{"compound": "Cu2GeSe3", "space_group": "Cmc21", "experimental value": "Cu2GeSe3 (Imm2): band gap 0.8 eV (thermal gap)", "method": "N12-SX", "computed energy band gap [eV]": 0.9}
{"compound": "ordered CaGe2Se1.5S1.5", "space_group": "P2/m, #10", "method": "LDA", "hole effective mass mh* harmonically averaged over directions [m0]": 0.204, "Hill-averaged shear modulus GH [GPa]": 46.69, "E_VRH [GPa]": 114.0, "isotropic Poisson ratio (VRH)": 0.221, "longitudinal wave velocity of the polycrystalline aggregate [km/s]": 5.336}
{"compound": "TiMnFePt", "space_group": "Pmmm, #47", "method": "PBEsol", "remark": "without LO-TO splitting", "ω_max(Γ) [cm^-1]": 285}
{"compound": "AgTiPt6", "space_group": "P4/mmm, #123", "method": "r2SCAN", "E_f [eV/atom]": -0.5}
{"compound": "MnFe5Ga4", "space_group": "P4/mmm, #123", "system": "+3.38% shear strain between [100] and [001]", "method": "LDA", "net magnetic moment μ [Bohr magnetons per atom]": 0.4}
{"compound": "AuBiTe", "space_group": "C2/c, #15", "method": "HSE06", "a [Å]": 12.17, "b [Å]": 4.735, "cell parameter along the c axis [Å]": 12.77, "D_calc [g/cm^3]": 10.01, "average distance from each atom to its closest neighbor [Å]": 2.759, "β (conventional cell) [°]": 105.8}
{"compound": "In4Ga3P3As4", "space_group": "R3m, #160", "system": "at 3 GPa", "method": "HSE06", "average volume per atom [Å³ per atom]": 24}
{"compound": "Ba2Au3Se2Te2", "space_group": "I4/mmm, #139", "method": "WC", "DOS near EF (about ±0.2 eV) [states/eV per atom]": 0.219}